Within DD-r2SCANH, Be4Si2O7(OH)2 [Imm2] is found to have an excess of the least direct gap over the band gap by DD-r2SCANH of 0.37 eV.

Cs2SbCl6 [C2/m] was studied in HSE06, where its calculated band gap equals 0.78 eV.

BaCaPb [Pnma] was studied in HSE06, where its calculated band gap equals 0.60 eV.

Within r2SCAN, SrCuIO6 [R3] is found to have a formation energy of -1.11 eV/atom.